CHGNet 0.3.0 (machine-learned potential) gives TiLi₂TeO₆ in Pmm2, no. 25 a Hill-averaged shear modulus GH of 45.29 GPa, a Young's modulus E in the Hill approximation of 116.7 GPa, a Hill-averaged Poisson ratio of 0.288, a longitudinal sound velocity vl (polycrystalline) of 6.206 km s⁻¹, an isotropic aggregate VS of 3.387 km s⁻¹ and a Debye temperature derived from elastic moduli of 491.2 K.
SevenNet-l3i5 (machine-learned potential) predicts that ordered Sn₀.₂₅Ge₀.₃₇₅Si₀.₃₇₅ in P3m1, no. 156 has a Hill-averaged shear modulus GH of 25.08 GPa, a Young's modulus E in the Hill approximation of 65.78 GPa, a C11 of 93.45 GPa, a C12 of 42.19 GPa, a C13 of 37.83 GPa and a C33 of 100.4 GPa.
PET-OMat-S+D3(BJ) (machine-learned potential) predicts that ordered AlTe₀.₅Se₀.₅ in R3m, no. 160 has a Hill-averaged shear modulus GH of 13.40 GPa, a Young's modulus E in the Hill approximation of 34.58 GPa, a C11 of 76.03 GPa, a C12 of 25.10 GPa, a C13 of 10.30 GPa and a C33 of 31.79 GPa.
DFT (PBE) predicts that manganese sulfide in R3̄m, no. 166 has a Hill-averaged shear modulus GH of 41.68 GPa, a Young's modulus E in the Hill approximation of 106.1 GPa, a C11 of 136.9 GPa, a C12 of 46.82 GPa, a C13 of 52.31 GPa and a C33 of 125.0 GPa.